Calculated properties

## B atom at an interstitial site inside a suspended 2H-WS2 monolayer
rev-vdW-DF2 results
remark: the same atoms are lower as another defect; not checked against measurements
formation energy when neutral (from α-B): 4.15 eV

## Ge vacancy in free-standing puckered monolayer GeS
rev-vdW-DF2 results
remark: not checked against measurements
formation energy when neutral (from diamond-structure Ge): 1.17 eV
formation energy when neutral (Ge-rich): 1.17 eV
formation energy when neutral (S-rich): 0.71 eV

## W-substitutional Mo in freestanding ML 2H-WSe2
rev-vdW-DF2 results
remark: a lower bound, as the guest's own compounds aren't counted; not checked against measurements
formation energy when neutral (W-rich, with Mo from bcc Mo): -0.38 eV
formation energy when neutral (Se-rich, with Mo from bcc Mo): -1.86 eV

## tungsten ad-atom on a single freestanding sheet of 2H-phase WTe2
HSE06 results
remark: the same atoms are lower as another defect; not checked against measurements
formation energy when neutral (from bcc W): 6.82 eV
formation energy when neutral (W-rich): 6.82 eV
formation energy when neutral (Te-rich): 7.21 eV

## C on S's site beside C on S's site in the same plane in free-standing monolayer 2H-MoS2
r2SCAN+rVV10 results
remark: not checked against measurements
formation energy when neutral (from graphite and α-S): 7.72 eV

## Mo-substitutional Si in freestanding ML 2H-MoSe2
rev-vdW-DF2 results
remark: not checked against measurements
formation energy when neutral (from diamond-structure Si and bcc Mo): 3.72 eV

## O_B–V_N complex in free-standing monolayer h-BN
HSE06 results
remark: the same atoms are lower as another defect; a lower bound, as the guest's own compounds aren't counted; not checked against measurements
formation energy when neutral (B-rich, with O from O2 gas): 6.84 eV
formation energy when neutral (N-rich, with O from O2 gas): 6.84 eV

## Cl on S's site in free-standing monolayer PdS2 (pentagonal)
r2SCAN+rVV10 results
remark: not checked against measurements
formation energy when neutral (from Cl2 gas and α-S): 0.35 eV

## Cr on Te's site in free-standing monolayer 2H-MoTe2
rev-vdW-DF2 results
remark: a lower bound, as the guest's own compounds aren't counted; not checked against measurements
formation energy when neutral (Mo-rich, with Cr from bcc Cr): 3.38 eV
formation energy when neutral (Te-rich, with Cr from bcc Cr): 3.64 eV

## O on Se's site in free-standing monolayer 1T-SnSe2
r2SCAN+rVV10 results
remark: a lower bound, as the guest's own compounds aren't counted; not checked against measurements
formation energy when neutral (Sn-rich, with O from O2 gas): -1.97 eV
formation energy when neutral (Se-rich, with O from O2 gas): -1.42 eV

## Ta on Zr's site beside an adatom of H in free-standing monolayer 1T-ZrS2
r2SCAN+rVV10 results
remark: a lower bound, as the guest's own compounds aren't counted; not checked against measurements
formation energy when neutral (Zr-rich, with Ta from bcc Ta and H from H2 gas): 2.91 eV
formation energy when neutral (S-rich, with Ta from bcc Ta and H from H2 gas): -2.28 eV

## S-site Cl in free-standing GaS single layer
rev-vdW-DF2 results
remark: a lower bound, as the guest's own compounds aren't counted; not checked against measurements
formation energy when neutral (Ga-rich, with Cl from Cl2 gas): -0.22 eV
formation energy when neutral (S-rich, with Cl from Cl2 gas): 1.06 eV

## an adatom of Pd on free-standing monolayer PdSe2 (pentagonal)
rev-vdW-DF2 results
remark: not checked against measurements
formation energy when neutral (from fcc Pd): 1.37 eV
formation energy when neutral (Se-rich): 1.75 eV
formation energy when neutral (Pd-rich): 1.37 eV

## interstitial Ga inside the layer of free-standing monolayer GaTe
r2SCAN+rVV10 results
remark: the same atoms are lower as another defect; not checked against measurements
formation energy when neutral (from solid Ga): 2.09 eV
formation energy when neutral (Ga-rich): 2.09 eV
formation energy when neutral (Te-rich): 2.81 eV

## O2 substituting for Se in freestanding single-layer GaSe
HSE06 results
remark: not checked against measurements
formation energy when neutral (from O2 gas and solid Se): -3.42 eV

## substrate-free 1L 1T-ZrSe2 containing an intralayer Zr interstitial
HSE06 results
remark: depends on the cell's size; the same atoms are lower as another defect; not checked against measurements
formation energy when neutral (from hcp Zr): 1.04 eV
formation energy when neutral (Zr-rich): 1.04 eV
formation energy when neutral (Se-rich): 5.74 eV